Simulation summary

CuO24P6Sb3 (R3, #146) by DFT-r2SCAN → band gap pressure coefficient 35.8 meV/GPa, calculated band gap volume deformation potential -2.64 eV, calculated hydrostatic deformation potential of the lowest direct gap (dE/d ln V) -4.20 eV, slope of ln(magnetic moment) vs. ln(volume) 0.02, bulk modulus 73.7 GPa